Calculated properties

With r2SCAN+rVV10, we obtain for TlAl2AsSe6 (P1) a static ε$_{r}$ of 16.2.
With r2SCAN meta-GGA, we obtain for OsSbS (No. 14) a static ε$_{r}$ of 23.8.
With r2SCAN meta-GGA, we obtain for Cs$_{2}$Mo$_{3}$O$_{10}$ (No. 15) a static ε$_{r}$ of 7.5.
Calculations on Sr$_{3}$Ga$_{2}$N$_{4}$ (No. 52) with r2SCAN meta-GGA yield a static ε$_{r}$ of 21.9.
With r2SCAN meta-GGA, we obtain for LuAlF$_{6}$ (No. 132) a static ε$_{r}$ of 11.9.
With r2SCAN+D4, we obtain for YAs$_{2}$O$_{4}$Cl (No. 13) a static ε$_{r}$ of 21.3.
Calculations on LaBiNb$_{2}$O$_{8}$ (No. 5) with DFT (PBEsol) yield a static ε$_{r}$ of 38.7.
Calculations on Hg$_{2}$Mo$_{4}$Te$_{3}$Se$_{5}$ (No. 6) with r2SCAN+rVV10 yield a static ε$_{r}$ of 15.1.
Calculations on β-HfNBr with r2SCAN+rVV10 yield a static ε$_{r}$ of 10.3.
With r2SCAN+rVV10, we obtain for CuAgLu₂Te₄ (#156) a static ε$_{r}$ of 15.7.
With HSE06 hybrid DFT, we obtain for Cu$_{2}$S (No. 63) a static ε$_{r}$ of 8.7. Measurements on Cu2S (chalcocite, P21/c) find a static permittivity of 17.14 (298 K, real part at 0.915 GHz, lossy mineral sample, open-ended coaxial line).
With r2SCAN meta-GGA, we obtain for K$_{3}$Ta$_{3}$O$_{6}$(BO$_{3}$)$_{2}$ (No. 189) a static ε$_{r}$ of 41.1.
Calculations on Sn$_{2}$TeI$_{2}$ (No. 166) with r2SCAN+rVV10 yield a static ε$_{r}$ of 91.5.
Calculations on K$_{3}$NbO$_{4}$ (No. 31) with r2SCAN meta-GGA yield a static ε$_{r}$ of 5.1.
Calculations on Sr$_{2}$MgWO$_{6}$ (No. 87) with r2SCAN meta-GGA yield a static ε$_{r}$ of 21.0.
Calculations on Na$_{2}$SO$_{4}$ (No. 5) with HSE06 hybrid DFT yield a static ε$_{r}$ of 6.5. In the lab, Na2SO4 (Fddd) shows a static permittivity of 7.9 (298 K).
Calculations on Na$_{2}$GeO$_{3}$ (No. 36) with r2SCAN meta-GGA yield a static ε$_{r}$ of 5.7.
Calculations on Ga$_{2}$SbP (No. 115) with HSE06 hybrid DFT yield a static ε$_{r}$ of 13.4.
Calculations on In$_{2}$TeSeCl$_{2}$ (No. 8) with r2SCAN+rVV10 yield a static ε$_{r}$ of 10.0.
With r2SCAN meta-GGA, we obtain for ScV$_{3}$O$_{9}$ (No. 155) a static ε$_{r}$ of 9.4.
With r2SCAN+rVV10, we obtain for RbPdPS4 (I4/mcm) a static ε$_{r}$ of 5.7.
With r2SCAN meta-GGA, we obtain for Cs$_{2}$AgClF$_{8}$ (No. 71) a static ε$_{r}$ of 8.1.
Calculations on Ga2SnSiS6 (P1) with r2SCAN+rVV10 yield a static ε$_{r}$ of 10.7.
Calculations on elpasolite Cs₂NaBiF₆ (#225) with r2SCAN meta-GGA yield a static ε$_{r}$ of 8.7.